Simulation summary

PET-MAD-S 1.6 (machine-learned potential) gives CuGa5Se8 (P-42m, No. 111) (-2.4% strain applied along the [110] axis) an atomic volume of 24 Å^3/atom.
SevenNet-l3i5 (machine-learned potential) gives MoNbTi2O8 (C2/m, No. 12) (under 8 GPa) an atomic volume of 11 Å^3/atom.
DFT-PBE gives B11 TiCu a D(EF) of 0.605 states/eV per atom and a mean magnitude of the group velocity on the Fermi surface of 3.781 10⁵ m/s.
DFT-PBEsol predicts that Cr3V3C4 (P-3m1, No. 164) (under 5 GPa) has a lattice parameter a of 2.884 Å, a unit cell dimension c of 13.32 Å, a ρ of 6.176 g/cc, a ⟨dNN⟩ of 1.960 Å and a V-site bond distance averaged over the first neighbor shell of 2.015 Å.
DFT-PBE predicts that L12 FeNi3 has an E_form of -0.1 eV atom⁻¹.
RPBE predicts that BaHf3O6 (P4/mmm, No. 123) has a density of states N(E) averaged over approximately EF ± 0.2 eV of 0.492 states/eV per atom.
DFT-PBE gives Hf2MoMnAl2 (Amm2) (-1% biaxial strain in the (010) plane) a lattice parameter a of 8.526 Å, a cell length b of 5.288 Å, a unit cell dimension c of 8.818 Å, a ρ of 9.387 g/cc, a ⟨dNN⟩ of 2.674 Å and a minimum first-shell distance around Mo of 2.496 Å.
LDA+U gives orthorhombic PVO4 (Cmcm, No. 63) (ferromagnetic) a magnetic moment of 0.3 μB per atom.